Computed values

Q: What does r2SCAN+rVV10 give for 3-hexyne adsorbed on bare Mo(110) (coverage 0.89 per nm², intact)?
A: The shortest bond from adsorbate C to surface Mo is 2.14 Å, the largest change in C-C bond length on adsorption is 0.206 Å and the largest change in C-H bond length on adsorption is 0.025 Å.